Task: estimate the r2SCAN result for monoclinic Zr₂RhAu₆(010) surface (space group No. 12) (t_film = 5.8 Å).
Answer: DOS within ~0.2 eV of E_F 0.504 states/eV per atom

Q: What does HSE06 give for 211 MAX phase Ta₂AlC(112̄0) surface (t_film = 4.6 Å) (remark: doubtful)?
A: The DOS within ~0.2 eV of E_F is 0.310 states/eV per atom.

Task: estimate the HSE06 result for the (110) surface of BaCa (space group P4/nmm) (9.9 Å film).
Answer: DOS within ~0.2 eV of E_F 1.148 states/eV per atom

Task: estimate the HSE06 result for a (110) film of Au5CuBi4 (about 12 Å thick, with Sb for the outermost Bi).
Answer: DOS within ~0.2 eV of E_F 0.421 states/eV per atom

Task: estimate the MS-PBEl result for a 2D sheet of monoclinic TaSn₂S₄Se₂ (space group No. 8) (1L nanosheet).
Answer: DOS within ~0.2 eV of E_F 0.193 states/eV per atom

Task: estimate the r2SCAN result for WCoNi2 (space group I4/mmm) (remark: doubtful: the cells may be in different spin or electronic states, so their differences needn't come from the stated change).
Answer: DOS within ~0.2 eV of E_F 0.783 states/eV per atom

Task: estimate the r2SCAN+D3(BJ) result for Sr2YS3 (space group P-3m1).
Answer: DOS within ~0.2 eV of E_F 0.244 states/eV per atom

Task: estimate the LDA result for hexagonal La₂AgSi₃(112̄0) surface (space group No. 187) (t_film = 4.2 Å).
Answer: DOS within ~0.2 eV of E_F 0.557 states/eV per atom

Q: What does MS-B86bl give for monoclinic MgCdTe₂ (space group No. 12)?
A: The DOS within ~0.2 eV of E_F is 0.255 states/eV per atom.

Q: What does r2SCAN give for the (100) surface of BaSr3Pd (space group I4mm) (12.1 Å film)?
A: The DOS within ~0.2 eV of E_F is 0.671 states/eV per atom.

Task: estimate the PBEsol result for tetragonal Mg₄Sc₅Ni(101) surface (space group No. 123) (t_film = 12.6 Å).
Answer: DOS within ~0.2 eV of E_F 1.153 states/eV per atom, near-E_F spin polarization 11.81 % and maximum local spin moment 0.343 Bohr magnetons

Task: estimate the PBEsol+D3(BJ)-ATM+SOC result for orthorhombic UMoC₂(001) surface (space group No. 62) (t_film = 11.0 Å).
Answer: DOS within ~0.2 eV of E_F 1.330 states/eV per atom

Task: estimate the rev-vdW-DF2 result for the (010) surface of HfPdSi (space group P21/m) (5.8 Å film).
Answer: DOS within ~0.2 eV of E_F 0.566 states/eV per atom

Task: estimate the r2SCAN+D3(BJ) result for a sheet of HfNbS2Te2 (space group P2/m) (2 layers).
Answer: DOS within ~0.2 eV of E_F 0.546 states/eV per atom

Q: What does PBEsol give for orthorhombic Mn₃Ru₂CoAs₃ (space group No. 38)?
A: The DOS within ~0.2 eV of E_F is 0.592 states/eV per atom, the near-E_F spin polarization is -42.85 %, the G_H is 72.15 GPa, the aggregate Young's modulus Y (VRH) is 191.4 GPa, the maximum local spin moment is 3.377 Bohr magnetons and the ν (Hill average) is 0.327.

Task: estimate the r2SCAN result for the (100) surface of Hf2Ir (space group I4/mmm) (8.1 Å film).
Answer: DOS within ~0.2 eV of E_F 0.877 states/eV per atom